DFT results

Q: What does rVV10 give for CH₃F [P2₁/c, No. 14] (remark: doubtful)?
A: The directional harmonic mean hole mass ⟨1/mh*⟩⁻¹ is 2.890 m_0.